Calculated properties

* HfCl4 on the fully Si–H terminated Si(110) surface, coverage 0.80 per nm², intact: r2SCAN+rVV10 min. nonbonded d(Hf···H), Hf in adsorbate, H in surface 3.06 angstrom, maximum change in Hf–Cl bond length upon adsorption 0.006 angstrom
* Hf(NEtMe)4 adsorbed on amorphous SiO2 with 4.1 Si-CH3 per nm², coverage 0.69 per nm², intact: r2SCAN+rVV10 (remark: one small patch, and a learned potential made the glass) min. nonbonded d(Hf···H), Hf in adsorbate, H in surface 3.41 angstrom, maximum change in Hf–N bond length upon adsorption 0.010 angstrom